- diamond-cubic Ge (Fd-3m), Ga on Ge's site next to a vacancy of Ge, at the measured lattice, charge 0, spin 1/2, about Cs symmetry, nucleus: Ge with 4 Ge at 2.45 to 2.47 Å, 4.15 Å from the atom with the most spin: HSE06 hybrid DFT (remark: sensitive to the k-mesh; rough, as it's sensitive to the k-mesh; the isotropic part lacks core polarization) principal ⁷³Ge hyperfine value (smallest in size) -11.5 MHz, principal ⁷³Ge hyperfine value (middle in size) -11.8 MHz, principal ⁷³Ge hyperfine value (largest in size) -17.4 MHz